Task: estimate the DD-PBE0 on HSE06 geometries result for Sn on P's site in zinc-blende GaP in F-43m (charge 0, spin 1/2, about C1 symmetry, nucleus: P with 4 Ga at 2.34 to 2.37 Å, 3.94 Å from the atom with the most spin) (remark: the isotropic part lacks core polarization).
Answer: isotropic hfcc a(³¹P) 27.1 MHz and anisotropic part of the ³¹P hyperfine tensor, (A∥ − a_iso)/2 18.9 MHz

Q: What does DD-PBE0 on HSE06 geometries give for germanium incorporated on the phosphorus sublattice in zinc blende InP in F-43m, no. 216 (charge 0, spin 1/2, about C1 symmetry, nucleus: P with 4 In at 2.56 to 2.58 Å, 4.19 Å from the atom with the most spin) (remark: sensitive to the k-mesh; the isotropic part lacks core polarization)?
A: The isotropic hfcc a(³¹P) is 27.7 MHz and the anisotropic part of the ³¹P hyperfine tensor, (A∥ − a_iso)/2 is 25.6 MHz.